DFT results

Compound; Space group; Case; Method; Remark; Result; experimental value
LuFeNO; P4/mmm, tetragonal; -; DFT-PBEsol; -; "longitudinal acoustic velocity (polycrystalline average) 5.768 km/s; transverse elastic wave velocity in the polycrystal 3.341 km/s; θD^el 490.6 K"; -
Mg7Se2Te5; R3m, rhombohedral; -; SCAN+rVV10; -; calculated minimum vertical band gap 2.369 eV; -
TiTaNbIr; F-43m, cubic; (001) biaxial strain, ε = -0.5%; MS1; -; "average DOS within approximately ±0.2 eV of the Fermi level 0.741 states/eV per atom; mean carrier speed at the Fermi energy 3.714 10⁵ m/s; strain energy 1.058 meV atom⁻¹; mean in-plane normal stress in the tension-positive convention -1.904 GPa"; -
LiIBr2; P63/mmc; -; DFT-r2SCAN; -; "lattice constant a 4.224 Å; unit-cell edge length c 16.32 Å; crystal density 3.867 g/cm3; mean nearest-neighbour distance 2.742 Å; smallest first-neighbour distance of bromine 2.726 Å; maximum distance from Br to its first-shell neighbors 2.790 Å"; -
Mg2HfO4; C2/m, monoclinic; (100) biaxial strain, ε = -2.25%; DFT (LDA); -; calculated band gap Eg 3.89 eV; -
CsLiHfF6; P312, trigonal; -; DFT-r2SCAN; -; me* 0.60 mₑ; -
MgHfN2; I41/amd; -; SG4; -; calculated minimum vertical band gap 0.683 eV; -
CoPd5; P-62m, hexagonal; (10-10) biaxial strain, ε = +1.5%; DFT-HSE06; doubtful: the cells may be in different spin or electronic states, so their differences needn't come from the stated change; "average DOS within approximately ±0.2 eV of the Fermi level 0.540 states/eV per atom; near-EF spin polarization -59.88 %; largest atomic spin magnetic moment 2.686 μ_B; strain energy -59.89 meV atom⁻¹; mean in-plane normal stress in the tension-positive convention 3.180 GPa"; -
AgAu2TlTiS4; P-42m, tetragonal; -; DFT-PBEsol; -; ΔHf -0.48 eV atom⁻¹; -
Ca3PIBr2; P4/mmm, tetragonal; -; DFT-r2SCAN; -; ΔHf -1.98 eV atom⁻¹; -
Ti3Ir; Fm-3m; -; DFT-HSE06; -; bulk modulus B 190 GPa; -
Si5GeSn4; R3m; at 2 GPa; DFT-PBEsol; -; calculated band gap Eg 0.00 eV; -
HfRh2Zn; P4/mmm, tetragonal; -; DFT-r2SCAN; -; "phonon-induced electrical resistivity parallel to the basal plane at room temperature 13.99 μΩ·cm; c-axis resistivity due to electron-phonon scattering at room temperature 10.50 μΩ·cm; electron-phonon coupling constant λ 0.093; average distance an electron travels between collisions at room temperature 32.67 nm"; -
CrFeCoSi; F-43m, cubic; -; BEEF-vdW; -; min. optical phonon freq. at Γ (imag. as negative) 255.1 1/cm; -
CsRbHOCl; P1; +0.75% biaxial strain in the (001) plane; r2SCAN+D3(BJ); -; "strain energy 0.380 meV atom⁻¹; mean in-plane normal stress in the tension-positive convention 0.292 GPa"; -
SrSb2Sc2O7; R32, rhombohedral; -; r2SCAN+D3(BJ); -; harmonic mean of the directional hole effective masses 1.552 mₑ; -
NaPdO6Br; P312, trigonal; -; DD-RSH-CAM; -; calculated band gap Eg 4.63 eV; -
Ni2SnSb; P-6m2, hexagonal; -; PET-OMat-S (machine-learned potential); without LO-TO splitting; highest phonon wavenumber at q = 0 (without LO–TO splitting) 269 1/cm; -
Zn2SeTe; P3m1, trigonal; -; DD-RSH-CAM; -; calculated band gap Eg 1.68 eV; ZnSe0.5Te0.5 (alloy, F-43m): band gap 2.12 eV
LiTlGeF6; P312, trigonal; -; HSE06+BSE; -; "binding energy of the lowest zero-momentum exciton 1.524 eV; photon energy of the first optically allowed exciton resonance 4.916 eV; real part of the complex refractive index at 589 nm with excitonic effects 1.681"; -
IrSnTe; P2_1/c, monoclinic; ε_biax = -4.5% in the (001) plane, all other strains zero; DFT-r2SCAN; -; "mean nearest-neighbour distance 2.562 Å; smallest first-neighbour distance of tellurium 2.550 Å; maximum distance from Te to its first-shell neighbors 2.814 Å"; -
InB3N4; P-4m2, tetragonal; -; r2SCAN+D3(BJ); -; ΔHf -0.61 eV atom⁻¹; -
Cd3ZnSe3Te; P3m1, trigonal; -; DFT-r2SCAN; -; mean atomic volume 28.8 A^3/atom; -
Sr2AsCl; R-3m, rhombohedral; (0001) biaxial strain, ε = +1%; WC; -; calculated band gap Eg 1.25 eV; -
Sc4AsSb2Bi; P2/m, monoclinic; -; PET-OMAD-S (machine-learned potential); without LO-TO splitting; highest phonon wavenumber at q = 0 (without LO–TO splitting) 258 1/cm; -
RhPtZnCd; Pmmm, orthorhombic; -; AM05; doubtful: it includes the strain energy of another functional's geometry; ΔHf -0.30 eV atom⁻¹; -
BaSr2CaO4; Cmmm; -; rigid-ion Morse (force field); -; mean atomic volume 16.9 A^3/atom; -
Si3Se4; Pbam, orthorhombic; +1.6% [010] uniaxial strain, lateral dimensions fixed; DFT-r2SCAN; -; "mean nearest-neighbour distance 2.455 Å; smallest first-neighbour distance of silicon 2.433 Å; maximum distance from Si to its first-shell neighbors 3.031 Å"; -
TaMoIr2; Cmmm, orthorhombic; -; PET-OMAD-S (machine-learned potential); -; ΔHf -0.45 eV atom⁻¹; -
RaAsH; R3m, rhombohedral; -; DFT-PBEsol; doubtful; static εr 15.8; -
TiAg3; P63/mmc; -; EAM (force field); -; "second-order elastic constant C44 25.82 GPa; frequency of the highest optical mode at Γ in the computed cell 218.0 1/cm; ΔE_mix vs. P63/mmc Ti and P63/mmc Ag 15.06 meV atom⁻¹; ν (Hill average) 0.366; longitudinal acoustic velocity (polycrystalline average) 4.147 km/s; transverse elastic wave velocity in the polycrystal 1.904 km/s"; -
Ta2MoSi2; P4/mbm, tetragonal; -; vdW-DF-C09; -; mean atomic volume 15.2 A^3/atom; -